Crystal	Symmetry	Case	Theory	Density of electronic states g(E) within roughly 0.2 eV on either side of the Fermi level [states/eV per atom]
(010)-oriented SrAgAl2Si surface	Imm2, No. 44	4.4 Å slab	r2SCAN+SOC	0.231
(10-10)-oriented MgScPd4Ga2 surface	R-3m, No. 166	5.1 Å slab	HSE06	0.361
(11-20)-oriented Ti2RhC surface	R-3m, No. 166	4.4 Å slab	r2SCAN	0.983
(11-20)-oriented MgLaNi2P2 surface	P-3m1, No. 164	5.9 Å slab	r2SCAN	0.510